DFT results

At the DFT-r2SCAN level, a ScTi2Ru3(110) slab (P4/mmm, No. 123) (8.7 Å thick film) shows a specific surface energy of 2.56 J/m2.

According to DFT-r2SCAN, the (100) surface of CaMnRhP2 (I-4m2) (3.9 Å film) (remark: doubtful: it includes the strain energy of another functional's geometry) has a specific surface energy of 1.12 J/m2.

According to r²SCAN+D3(BJ)-ATM, the (010) surface of Cu2CdSiS3Se (Cm) (3.9 Å film) has a specific surface energy of 0.65 J/m2.

According to optB88-vdW, the (100) surface of AuCu2Zn (I-4m2) (7.5 Å film) (remark: doubtful: it includes the strain energy of another functional's geometry) has a specific surface energy of 1.36 J/m2.

According to PBEsol+SOC, a neptunium monosulfide(001) slab (Fm-3m, No. 225) (8.1 Å thick film) has a specific surface energy of 1.08 J/m2.

According to HISS, a Ba4SbTe2Br(100) slab (I4/mmm, No. 139) (10.3 Å thick film) (remark: doubtful: it includes the strain energy of another functional's geometry) has a specific surface energy of 0.28 J/m2.

At the r²SCAN+D3(BJ) level, the (110) surface of RhIr2Te6 (C2/m) (7.9 Å film) shows a specific surface energy of 1.29 J/m2.

At the WC level, a potassium tribromide(001) slab (P-1, No. 2) (14.0 Å thick film) (remark: doubtful: it includes the strain energy of another functional's geometry) shows a specific surface energy of 0.14 J/m2.

At the optB86b-vdW level, an aluminum(III) oxide(010) slab (C2/c, No. 15) (8.6 Å thick film) (remark: doubtful: it includes the strain energy of another functional's geometry) shows a specific surface energy of 1.84 J/m2. Experimentally, Al2O3 (phase not stated) has a mean surface energy of 0.905 J/m² (face).

At the DFT-r2SCAN level, an ordered Cd0.6Zn0.4S0.6Te0.4(100) slab (I-4m2, No. 119) (4.2 Å thick film) shows a specific surface energy of 0.30 J/m2.

At the r²SCAN+SOC level, an IrPdGe2(100) slab (Pmn2_1, No. 31) (10.9 Å thick film) (remark: doubtful: it includes the strain energy of another functional's geometry) shows a specific surface energy of 1.61 J/m2.

According to HISS, a HfPtGe(10-10) slab (P-62m, No. 189) (11.6 Å thick film) (remark: doubtful: it includes the strain energy of another functional's geometry) has a specific surface energy of 2.46 J/m2.

According to DFT (LDA), a VGa3(100) slab (I4/mmm, No. 139) (9.2 Å thick film) (remark: doubtful: it includes the strain energy of another functional's geometry) has a specific surface energy of 1.78 J/m2.

According to rev-vdW-DF2, the (11-20) surface of Sc2SbTe (R3m) (8.1 Å film) (remark: doubtful: it includes the strain energy of another functional's geometry) has a specific surface energy of 0.96 J/m2.

At the DFT-PBEsol level, a Zr4TiZn(010) slab (Cmmm, No. 65) (12.9 Å thick film) shows a specific surface energy of 1.75 J/m2.

At the DFT-r2SCAN level, an Y2Au2Pb(100) slab (P4_2/mnm, No. 136) (15.9 Å thick film) shows a specific surface energy of 1.20 J/m2.

At the PET-OMat-S (machine-learned potential) level, a Sc4SnBiN2(11-20) slab (P-6m2, No. 187) (8.3 Å thick film) shows a specific surface energy of 1.05 J/m2.

At the DFT-PBEsol level, the (100) surface of HfTi3P2 (I4mm) (5.4 Å film) shows a specific surface energy of 2.21 J/m2.

According to DFT-PBEsol, a La2NiSn4(110) slab (Amm2, No. 38) (6.4 Å thick film) has a specific surface energy of 0.92 J/m2.

At the PET-MAD-S 1.6 (machine-learned potential) level, the (010) surface of BaAuSbSe3 (P21/m) (4.1 Å film) shows a specific surface energy of 0.28 J/m2.

According to DFT-PBEsol, the (010) surface of Be2Zn3SSe4 (Cm) (5.7 Å film) has a specific surface energy of 0.48 J/m2.

At the vdW-DF3-opt2 level, the (110) surface of Y3PdAg2 (P4/mmm) (10.0 Å film) (remark: doubtful: it includes the strain energy of another functional's geometry) shows a specific surface energy of 1.17 J/m2.

According to DFT-r2SCAN, a CoNiCu2(11-20) slab (R3m, No. 160) (6.2 Å thick film) has a specific surface energy of 2.15 J/m2.

At the DFT-r2SCAN level, an ordered SnS0.2Se0.8(110) slab (I4/mmm, No. 139) (11.8 Å thick film) shows a specific surface energy of 0.03 J/m2.

According to DFT-PBEsol, the (010) surface of CoNi5Zn6 (Cmmm) (11.6 Å film) has a specific surface energy of 1.91 J/m2.

According to DFT-PBEsol, the (100) surface of ZrCoPt2 (I4/mmm) (3.9 Å film) has a specific surface energy of 2.41 J/m2.

According to DFT-r2SCAN, the (11-20) surface of Co6PdNi (P3m1) (3.8 Å film) has a specific surface energy of 2.30 J/m2.

According to MACE-MPA-0 (machine-learned potential), a Ca2YAg(110) slab (P4mm, No. 99) (12.9 Å thick film) has a specific surface energy of 0.55 J/m2.

According to TM, the (110) surface of Ru2GeSi (Fm-3m) (8.4 Å film) (remark: doubtful: it includes the strain energy of another functional's geometry) has a specific surface energy of 1.93 J/m2.

At the DFT-r2SCAN level, the (001) surface of Ta2Mo3 (P4/mmm) (8.0 Å film) shows a specific surface energy of 3.89 J/m2.

According to mBEEF, a SrPd2Al(010) slab (Pmmn, No. 59) (13.8 Å thick film) (remark: doubtful: it includes the strain energy of another functional's geometry) has a specific surface energy of 1.04 J/m2.

According to DFT (LDA), a Zr2NiS4(010) slab (Cm, No. 8) (5.5 Å thick film) (remark: doubtful: it includes the strain energy of another functional's geometry) has a specific surface energy of 1.31 J/m2.